{"compound": "Sr15MgSc32O64", "space_group": "Fmm2", "method": "HSE06", "calculated band gap with spin-orbit coupling [eV]": 4.49}